When an In atom (bonded to 6 O; 3.82 Å from the defect) at an O vacancy (charge 0; the missing O was bonded to 1 In and 2 Ga; nearest metals Ga at 1.6 Å, Ga at 1.8 Å, In at 2.3 Å, Zn at 2.9 Å and Zn at 3.0 Å) in amorphous InGaZnO₄ is calculated with DFT (r2SCAN) (remark: such values missed their lab check, which had only other elements; a learned potential made the glass), the indium-115 quadrupolar coupling C_Q is 169 MHz and the asymmetry η_Q of the quadrupole coupling tensor is 0.70.